{"compound": "ordered FrKBr0.5Cl1.5", "space_group": "Pm", "method": "DFT (r2SCAN)", "volume [Å³ per atom]": 39.3}
{"compound": "Rb2PbF2Cl2", "space_group": "I4/mmm", "method": "r2SCAN+rVV10+SOC", "mean electron effective mass [electron masses]": 0.65}
{"compound": "Co3Sn2Ge2", "space_group": "Immm", "method": "DFT (PBEsol)", "remark": "without LO-TO splitting", "highest zone-center phonon frequency [cm⁻¹]": 266}
{"compound": "W7Ir", "space_group": "Pm-3", "method": "DFT (PBEsol)", "longitudinal speed of sound in a polycrystal [km/s]": 5.196, "transverse speed of sound in a polycrystal [km/s]": 2.785, "elastic Debye temperature [K]": 370.5}
{"compound": "AgCdPO4", "space_group": "I-4", "system": "using the NaCdPO4 cell parameters", "method": "DFT (PBEsol)", "static dielectric constant": 8.2}
{"compound": "Mg2GaPN4", "space_group": "Pmn2_1", "system": "-0.8% (001) biaxial strain", "method": "DFT (r2SCAN)", "lowest optical phonon at the zone centre (negative if imaginary) [cm⁻¹]": 156.6, "mean electronic relative permittivity": 4.336, "long-wavelength refractive index (mean over directions)": 2.082}
{"compound": "ordered Al0.5In0.5SiS3", "space_group": "Cm", "method": "r2SCAN+D3(BJ)", "remark": "without LO-TO splitting", "highest zone-center phonon frequency [cm⁻¹]": 587}
{"compound": "α-SrSiO3", "method": "DFT (r2SCAN)", "static dielectric constant": 7.2, "experiment": "static permittivity 7 (approximate value)"}
{"compound": "ordered Cd0.5Hg0.25Zn0.25Te0.75S0.25", "space_group": "Pmm2", "method": "r2SCAN+D3(BJ)+SOC", "formation energy [eV per atom]": -0.49}
{"compound": "β-ErH2", "system": "+1% (110) biaxial strain", "method": "DFT (r2SCAN)", "net magnetic moment [μB per atom]": 0.93}
{"compound": "ordered Ga0.5Al0.5P0.5Sb0.5", "space_group": "Pmm2", "system": "+1% (010) biaxial strain", "method": "DFT (r2SCAN)", "lattice constant a [Å]": 4.081, "lattice constant b [Å]": 4.145, "lattice constant c [Å]": 5.878, "density [g/cm³]": 4.165, "mean distance to the nearest neighbour [Å]": 2.477, "shortest distance from Al to its first shell of neighbours [Å]": 2.423}
{"compound": "ordered Cd0.25Zn0.75Se", "space_group": "R3m", "system": "-1.2% (11-20) biaxial strain", "method": "DFT (r2SCAN)", "volume [Å³ per atom]": 23.8}